First-principles data

Crystal  Symmetry  System  Functional  Remark  Formation energy [eV]
tetragonal Al3As2Sb  #119  neutral As vacancy (V(As)), 30-atom cell, chemical potentials of the pure elements  LDA  doubtful: it includes the strain energy of another functional's geometry  4.30
trigonal HfZrMoN3  #156  neutral N vacancy (V(N)) (site 1 of 6), 48-atom cell, chemical potentials of the pure elements  LDA  -  4.23